DFT results

Within PBEsol+DMFT, monoclinic CoPd₆ in C2/m (in the Pd₆Pt lattice) is found to have a maximum PM-phase persistent d-shell moment of 1.942 Bohr magnetons and a maximum instantaneous local moment of a d shell of 2.024 Bohr magnetons.
tetragonal VBaP₂ in P4/nmm was studied in PBEsol+DMFT, where its maximum PM-phase persistent d-shell moment equals 0.552 Bohr magnetons, its maximum instantaneous local moment of a d shell equals 1.886 Bohr magnetons and its quasi-particle mass in units of the bare band mass equals 1.398.
tetragonal Ni₉Pt₂Co in P4/mmm was studied in PBEsol+DMFT, where its maximum PM-phase persistent d-shell moment equals 1.464 Bohr magnetons, its maximum instantaneous local moment of a d shell equals 1.818 Bohr magnetons and its quasi-particle mass in units of the bare band mass equals 2.472.
Within PBEsol+DMFT, hexagonal Fe₂BC in P-6m2 (in the Ru₂BC lattice) is found to have a maximum PM-phase persistent d-shell moment of 0.596 Bohr magnetons, a maximum instantaneous local moment of a d shell of 1.893 Bohr magnetons and a quasi-particle mass in units of the bare band mass of 1.812.
Within PBEsol+DMFT, monoclinic BiNb₂S₆ in C2/m is found to have a maximum PM-phase persistent d-shell moment of 0.052 Bohr magnetons, a maximum instantaneous local moment of a d shell of 1.652 Bohr magnetons and a quasi-particle mass in units of the bare band mass of 1.077.
Ru6CoNi3 in P4mm (-3.6% biaxial strain in the (001) plane) was studied in PBEsol+DMFT, where its maximum PM-phase persistent d-shell moment equals 0.446 Bohr magnetons, its maximum instantaneous local moment of a d shell equals 1.572 Bohr magnetons and its quasi-particle mass in units of the bare band mass equals 1.411.
Co2AlSi2 in P-3m1 (-1% biaxial strain in the (0001) plane) was studied in PBEsol+DMFT, where its maximum PM-phase persistent d-shell moment equals 0.052 Bohr magnetons, its maximum instantaneous local moment of a d shell equals 1.280 Bohr magnetons and its quasi-particle mass in units of the bare band mass equals 1.177.
Within PBEsol+DMFT, L12 Pd₃Ti is found to have a maximum PM-phase persistent d-shell moment of 0.196 Bohr magnetons, a maximum instantaneous local moment of a d shell of 1.602 Bohr magnetons and a quasi-particle mass in units of the bare band mass of 1.227.
monoclinic HfCrCN in P2₁/c was studied in PBEsol+DMFT, where its maximum PM-phase persistent d-shell moment equals 2.602 Bohr magnetons and its maximum instantaneous local moment of a d shell equals 2.959 Bohr magnetons.
cubic LiPt₂Mn in Fm-3m was studied in PBEsol+DMFT (remark: not the ground state), where its maximum PM-phase persistent d-shell moment equals 3.912 Bohr magnetons and its maximum instantaneous local moment of a d shell equals 4.022 Bohr magnetons.
Within PBEsol+DMFT, trigonal FeBaGeO₆ in P312 is found to have a maximum PM-phase persistent d-shell moment of 2.223 Bohr magnetons and a maximum instantaneous local moment of a d shell of 2.697 Bohr magnetons.
Within PBEsol+DMFT, tetragonal MnTe in P4₂/mnm (remark: not the ground state) is found to have a maximum PM-phase persistent d-shell moment of 4.271 Bohr magnetons and a maximum instantaneous local moment of a d shell of 4.328 Bohr magnetons.
monoclinic Pd₂Co₃V in C2/m was studied in PBEsol+DMFT, where its maximum PM-phase persistent d-shell moment equals 0.684 Bohr magnetons, its maximum instantaneous local moment of a d shell equals 1.945 Bohr magnetons and its quasi-particle mass in units of the bare band mass equals 1.970.
Cu6Pd2BiSb in P-6m2 (on the lattice of Cu6In2BiSb) was studied in PBEsol+DMFT, where its maximum PM-phase persistent d-shell moment equals 0.016 Bohr magnetons, its maximum instantaneous local moment of a d shell equals 0.593 Bohr magnetons and its quasi-particle mass in units of the bare band mass equals 1.009.
Within PBEsol+DMFT, cubic GaCoFeV in F-43m (+0.8% uniaxial deformation along [001]) is found to have a maximum PM-phase persistent d-shell moment of 0.544 Bohr magnetons, a maximum instantaneous local moment of a d shell of 1.778 Bohr magnetons and a quasi-particle mass in units of the bare band mass of 1.765.
Within PBEsol+DMFT, orthorhombic TiCoO₃ in Pnma is found to have a maximum PM-phase persistent d-shell moment of 2.863 Bohr magnetons and a maximum instantaneous local moment of a d shell of 2.889 Bohr magnetons.